First-principles data

When FeAlGe [#129] is calculated with r2SCAN, the calculated density is 5.92 g/cm³, the energy above the lowest-energy combination of other phases is 64 meV atom⁻¹, the E$_{coh}$ per atom is 4.14 eV/atom and the density of states at the Fermi level is 0.25 per eV per atom.
We ran r2SCAN on the (1 1 $\bar{1}$) BeSnAsP surface [#9] (remark: may be polar) and found that its surface energy per unit area is 1.03 J/m^2.
We ran r2SCAN on the (10$\bar{1}$0) ZrTi$_{3}$Cr$_{2}$Mn$_{6}$ surface [#156] and found that its surface energy per unit area is 2.00 J/m^2.
When WMn$_{3}$Al$_{4}$Si$_{4}$ [#129] (double counting: fixed, bands: pbesol, kelvin: 600) is calculated with PBEsol+DMFT at 600 K with a fixed double counting, paramagnetic, the gap in the paramagnetic DMFT spectral function is 0.0 eV, the DFT+DMFT mass enhancement factor is 1.03, the electronic specific heat coefficient γ per formula unit from dynamical mean-field theory is 3.6 mJ/(mol K²), the DMFT local moment m$_{loc}$ on long timescales is 0.07 μB and the largest DMFT instantaneous local moment m$_{inst}$ along the spin quantisation axis is 1.77 μB.
We ran HSE06 on SnWO$_{4}$ (tin tungstate) [#52] and found that its calculated minimum direct band gap is 2.41 eV, its calculated band gap with SOC is 2.31 eV, its calculated density is 7.31 g/cm³ and its energy above the lowest-energy combination of other phases is 11 meV atom⁻¹. In the lab, it shows a band gap of 1.7 eV (α, approximate). In the lab, SnWO4 (β, P213) shows a band gap of 2.7 eV (approximate).
We ran r2SCAN on NaSbF6 [P21/c] and found that its magnetic moment is 0.00 μ_B/atom.
When VSb3S6 [P21/m] is calculated with r2SCAN+rVV10, the calculated density is 4.21 g/cm³, the energy above the lowest-energy combination of other phases is 39 meV atom⁻¹ and the E$_{coh}$ per atom is 3.70 eV/atom.
We ran HSE06 on Cs$_{4}$SnTe$_{4}$ [#121] and found that its calculated E$_{gap}$ is 2.56 eV.
We ran r2SCAN on ReFeNi$_{2}$ [#12] (remark: the magnetic order is undecided) and found that its magnetic moment is 1.04 μ_B/atom.
We ran r2SCAN+rVV10 on Ag2ZnSnS3 [P1] and found that its atomic volume is 21.3 Å^3/atom.
When Ga$_{4}$Al$_{2}$Te$_{3}$S$_{3}$ [#8] is calculated with r2SCAN+rVV10, the calculated density is 4.34 g/cm³, the energy above the lowest-energy combination of other phases is 133 meV atom⁻¹ and the E$_{coh}$ per atom is 3.62 eV/atom.
When the (110) surface of PtHg [C2/m] is calculated with r2SCAN, the surface energy per unit area is 0.83 J/m^2.
We ran r2SCAN on MgNi$_{2}$H$_{3}$ [#64] and found that its magnetic moment is 0.00 μ_B/atom.
When Ti$_{4}$Mn$_{2}$InSn [#115] (double counting: fixed, bands: pbesol, kelvin: 600) is calculated with PBEsol+DMFT at 600 K with a fixed double counting, the share of the density of states projected onto magnetic ions at the poorer gap edge in dynamical mean-field theory (0 if there is no gap or a wide band sets it) is 0.00 %.
We ran r2SCAN+U+rVV10 on Fe$_{3}$Si$_{4}$O$_{12}$ [#2] and found that its G-modulus is 36 GPa and its tensile modulus is 92 GPa.
We ran r2SCAN on CuCo$_{2}$O$_{4}$ (copper cobaltite) [#141] and found that its G-modulus is 86 GPa and its tensile modulus is 229 GPa.
When AgCuI2 [I-42d] is calculated with HSE06, the calculated E$_{gap}$ is 2.43 eV.
When AlBN$_{2}$ [#26] is calculated with r2SCAN, the atomic volume is 9.5 Å^3/atom.
We ran r2SCAN on Ta$_{4}$CuC [#12] and found that its atomic volume is 15.0 Å^3/atom.
When Bi2FeO5 [Pmc21] is calculated with r2SCAN+U (remark: the magnetic order is undecided), the magnetic moment is 0.27 μ_B/atom.
When NiPd$_{2}$Ag [#123] (double counting: fixed, bands: r2scan, kelvin: 600) is calculated with r2SCAN+DMFT at 600 K with a fixed double counting, paramagnetic, the gap in the paramagnetic DMFT spectral function is 0.0 eV, the largest PM-state long-lived site magnetic moment along one axis calculated with DMFT is 0.73 μB and the largest DMFT instantaneous local moment m$_{inst}$ along the spin quantisation axis is 1.04 μB.
We ran r2SCAN+U+rVV10 on Mo$_{2}$O$_{2}$BrCl$_{5}$ [#4] and found that its formation enthalpy is -1.22 eV/atom.
We ran r2SCAN+rVV10 on NiZnAsBr [P-3m1] and found that its calculated density is 5.64 g/cm³, its energy above the lowest-energy combination of other phases is 172 meV atom⁻¹, its E$_{coh}$ per atom is 3.17 eV/atom and its density of states at the Fermi level is 0.24 per eV per atom.
When InCr$_{2}$W$_{2}$O$_{3}$F$_{9}$ [#155] is calculated with r2SCAN+U, the atomic volume is 13.4 Å^3/atom.